DFT results

Calculations on a 2D sheet of ordered GaTe0.5S0.5 (P63mc, #186) (4 layers) with rVV10 yield an energy of cleavage of 0.37 J m-2.
With HSE06+D3, we obtain for a sheet of HfTiSSe3 (C2/m) (1 layer) an energy of cleavage of 0.26 J m-2.
Calculations on a 2D sheet of FO3PSn (P21/c, #14) (2 layers) with rVV10 yield an energy of cleavage of 0.39 J m-2.
Calculations on a 2D sheet of lead oxide (PbO) (Pnma, #62) (4 layers) with vdW-DF yield an energy of cleavage of 0.29 J m-2.
Calculations on a 2D sheet of gallium aluminum telluride (GaAl2Te3) (C2/m, #12) (2 layers) with PBEsol+D3(BJ) yield an energy of cleavage of 0.50 J m-2.
With rVV10, we obtain for a 2D sheet of ordered Sr0.5Ca0.5I2 (P2/m, #10) (1 layer) an energy of cleavage of 0.22 J m-2.
With SevenNet-0+D3(BJ) (machine-learned potential), we obtain for a 2D sheet of AsNbO4 (P-1, #2) (2 layers) an energy of cleavage of 0.40 J m-2.
With r2SCAN+D3(BJ), we obtain for a sheet of ScTeSe4 (C2/m) (1 layer) an energy of cleavage of 0.36 J m-2.
With HSE06+D3, we obtain for a sheet of WSSe (Pnnm) (2 layers) an energy of cleavage of 0.39 J m-2.
Calculations on a 2D sheet of ordered In0.5Ga0.5Se (C2/m, #12) (2 layers) with MACE-MPA-0+D3(BJ) (machine-learned potential) yield an energy of cleavage of 0.28 J m-2.
With r2SCAN+D3(BJ), we obtain for a sheet of Sr2SnI6 (C2/m) (2 layers) an energy of cleavage of 0.16 J m-2.
Calculations on a 2D sheet of hafnium selenide (HfSe2) (R-3m, #166) (2 layers) with SCAN+rVV10 yield an energy of cleavage of 0.25 J m-2.
With rVV10, we obtain for a 2D sheet of ordered Sn0.5Ge0.5S0.5Se1.5 (P21/m, #11) (2 layers) an energy of cleavage of 0.40 J m-2.
Calculations on a 2D sheet of palladium selenide (Pd2Se3) (Cmcm, #63) (1 layer) with HSE06+D3 yield an energy of cleavage of 0.28 J m-2.
Calculations on a 2D sheet of ordered InSe0.75S0.25 (Pm, #6) (2 layers) with PET-MAD-S 1.6+D3(BJ) (machine-learned potential) yield an energy of cleavage of 0.32 J m-2.
With LDA, we obtain for a 2D sheet of BrTeY (Pmmn, #59) (2 layers) an energy of cleavage of 0.20 J m-2.
With rVV10, we obtain for a 2D sheet of sodium zirconium chloride (Na2ZrCl6) (R-3, #148) (2 layers) an energy of cleavage of 0.21 J m-2.
With r2SCAN+D3(BJ), we obtain for a 2D sheet of HfPt4S4Se6 (Cm, #8) (2 layers) an energy of cleavage of 0.40 J m-2.
Calculations on a 2D sheet of ordered SnS0.25Se1.75 (Cm, #8) (1 layer) with rVV10 yield an energy of cleavage of 0.39 J m-2.
Calculations on a sheet of WMoSSe3 (P2/m) (1 layer) with HSE06+D3 yield an energy of cleavage of 0.36 J m-2.
Calculations on a 2D sheet of ordered InSe0.5S0.5 (P63mc, #186) (2 layers) with r2SCAN+D3(BJ) yield an energy of cleavage of 0.27 J m-2.
With HSE06+D3, we obtain for a 2D sheet of Mo2SSe5W (Cm, #8) (1 layer) an energy of cleavage of 0.35 J m-2.
With LDA, we obtain for a 2D sheet of bismuth scandium telluride (BiScTe3) (R3m, #160) (2 layers) (remark: doubtful) an energy of cleavage of 0.46 J m-2.
With rVV10, we obtain for a sheet of RhPoBr (C2/m) (2 layers) an energy of cleavage of 0.48 J m-2.
With r2SCAN+rVV10, we obtain for a sheet of IrNi3Se8 (P-3m1) (3 layers) an energy of cleavage of 0.59 J m-2.
Calculations on a 2D sheet of BrF2GeTl (P21/m, #11) (1 layer) with rVV10 (remark: doubtful: differences from other cells or methods may come from unequal k-meshes, smearings or other settings) yield an energy of cleavage of 0.38 J m-2.
Calculations on a 2D sheet of GeSe3Sn (P21/c, #14) (1 layer) with rVV10 yield an energy of cleavage of 0.46 J m-2.
With r2SCAN+D3(BJ), we obtain for a 2D sheet of ordered Hf0.5Ti0.5SSe (Pm, #6) (3 layers) an energy of cleavage of 0.36 J m-2.
With HSE06+D3, we obtain for a 2D sheet of ordered ZrS1.5Se0.5 (Pmn21, #31) (1 layer) an energy of cleavage of 0.23 J m-2.
With rVV10, we obtain for a sheet of AlCl3 (R-3) (1 layer) an energy of cleavage of 0.24 J m-2.
With r2SCAN+rVV10, we obtain for a sheet of ZrNiBi (Cmcm) (2 layers) (remark: doubtful) an energy of cleavage of 0.59 J m-2.
With SevenNet-l3i5+D3(BJ) (machine-learned potential), we obtain for a 2D sheet of FGaSe (Pnnm, #58) (1 layer) an energy of cleavage of 0.34 J m-2.